## γ-InSe [R3m], As_Se center, lattice site of multiplicity 3 and Wyckoff letter a, bonded to 3 In, bond lengths averaging 2.65 Å
r²SCAN+rVV10 results
arsenic Bader net charge at a total defect charge of 0: -0.61 e
arsenic Bader net charge at a total defect charge of -1: -0.64 e

## B-Nb2O5 [C2/c], As_i center
r2SCAN results
arsenic Bader net charge at a total defect charge of +5: 2.92 e
arsenic Bader net charge at a total defect charge of +3: 1.91 e
arsenic Bader net charge at a total defect charge of -1: 0.42 e

## rhombohedral Pb2ZrTiO6 [R3m], As_i center
r2SCAN results
remark: the guest may have taken a host atom's site
arsenic Bader net charge at a total defect charge of -3: -1.06 e

## rhombohedral AlF3, As_F center
r2SCAN results
arsenic Bader net charge at a total defect charge of -2: -1.99 e

## hawleyite (CdS), As_S center
r2SCAN results
arsenic Bader net charge at a total defect charge of +3: 0.23 e
arsenic Bader net charge at a total defect charge of +2: -0.09 e
arsenic Bader net charge at a total defect charge of -1: -0.79 e

## cubic BN [F-43m], As_N center
r2SCAN results
remark: this charge state isn't settled
arsenic Bader net charge at a total defect charge of +2: -0.68 e

## monoclinic WO3 [P21/c], As_i center
r2SCAN results
arsenic Bader net charge at a total defect charge of +3: 1.89 e

## zinc blende AlP, As_P center
r2SCAN results
arsenic Bader net charge at a total defect charge of 0: -2.12 e